Calculated properties

hexagonal La2O3 (P-3m1), F on O's site next to a vacancy of La, charge -3, spin 1/2, on the O site with 4 La at a mean 2.39 Å, about Cs symmetry, nucleus: La with 7 O at 2.37 to 2.80 Å, 3.86 Å from the atom with the most spin by DD-PBE0 on HSE06 geometries (remark: hardly checked against measurements for such a metal; the orbital term is left out, and may be large; the isotropic part lacks core polarization) -> isotropic ¹³⁹La hyperfine coupling a -10.7 MHz, axial ¹³⁹La hyperfine coupling b (A∥ = a + 2b) 4.30 MHz